Q: What does optB88-vdW give for Hf4Ti4BiAsSb2 (Amm2) (remark: doubtful: the cell and its end members may not have kept one structure)?
A: The enthalpy of mixing ΔH_mix from the I4mm end members Hf2Ti2BiSb and Hf2Ti2AsSb is 27.52 meV atom⁻¹.